Computed values

1. amorphous phase of HfO2, reaction Hf-O + HBr → Hf-Br + H-O of one molecule with one Hf-O bond, at one 2.17 Å bond chosen for a low-lying TS, where the attacked Hf has 7 O neighbors and the leaving O has 4 Hf, at 101°, 106° and 130° to the bond: PBE0-D3(BJ) on r²SCAN+rVV10 geometries (remark: the same calculation in r2SCAN+rVV10 missed its lab check on reaction energies; a learned potential made the glass; other bonds change too; the search is unsure in glasses with a metal; the molecule splits at another bond first; the attacked bond doesn't fully break) overall reaction energy from the free gas molecule and guest-free glass to the product (negative if downhill) 0.91 eV
2. amorphous SiO2 film surface with an areal OH density of 4.1/nm², reaction C4H7O2* + H* → C3H8 + CO2* at a full inhibitor layer of butanoic acid (bound by nPrCOOH + OH* → C4H7O2* + H2O; 3.4 per nm²), supercell area of 1.45 nm²: transition-state theory on optB88-vdW//r²SCAN+rVV10 (remark: r2SCAN+rVV10 missed its lab check on layers' densities and losses; a higher saddle may lie on the way; one patch of a glass that a learned potential made; the slab has a lower form; with estimated vibrations) Arrhenius Ea of the forward reaction at 250 °C 3.34 eV, common logarithm of the forward-reaction rate coefficient in s⁻¹ at 250 °C -18.7, log kb (base 10, backward reaction, s⁻¹) at 250 °C 5.6
3. wurtzite GaN co-doped with Zn (12.5% of cation sites) and W (4.17% of cation sites), stress-free, Ga40Zn6W2N48 SQS supercell, one configuration: r²SCAN+rVV10 mean Bader charge on Ga atoms 1.66 e, mean Bader charge on Zn atoms 1.12 e, mean Bader charge on W atoms 2.48 e, mean Bader charge on N atoms -1.63 e
4. amorphous ternary oxide containing gallium and zinc in a mole ratio of 1 to 1, O atom (bonded to 2 Ga and 1 Zn; 2.95 Å from the defect) at an O vacancy holding one H (charge +1; as H on metal; the missing O was bonded to 2 Ga and 2 Zn; nearest metals Zn at 1.6 Å, Zn at 1.9 Å, Ga at 3.1 Å, Zn at 3.1 Å and Ga at 3.2 Å): r²SCAN (remark: such values missed their lab check; a learned potential made the glass; includes a lasting rearrangement of the glass) ¹⁷O NMR quadrupolar coupling parameter C_Q 6.01 MHz, ηQ 0.36